Simulation summary

Li32Ta31SiO64 (Cm) was studied in r2SCAN (remark: the magnetic order is undecided), where its magnetization M equals 0.01 μB/atom. Within HSE06, Ra3Se2O9 (P63/mmc) is found to have a computed direct gap Eg^dir of 3.90 eV. CuInSnSe4 (I-4) was studied in r2SCAN, where its magnetization M equals 0.00 μB/atom. Interstitial Ni in NiRuS4 (P21/c) was studied in r2SCAN (remark: with the framework broken), where its binding energy of a single interstitial Ni atom equals -2.02 eV. Within r2SCAN, In24MoSi23O72 (C2) is found to have an average volume per atom of 13.5 Å³/atom. Within r2SCAN, YRhSn (P-62m) is found to have a magnetization M of 0.00 μB/atom. Within r2SCAN, Ni6SiAs (P4/mmm) is found to have a ρ_calc of 8.78 g/cm3, an energy above the convex hull of competing phases of 35 meV per atom, a cohesive energy per atom of 4.69 eV atom⁻¹ and a Fermi-level density of states of 0.47 per eV per atom. LaZn2PN4 (P3121) was studied in HSE06, where its computed direct gap Eg^dir equals 3.81 eV, its computed Eg^SOC equals 3.54 eV, its ρ_calc equals 6.14 g/cm3 and its energy above the convex hull of competing phases equals -90 meV per atom.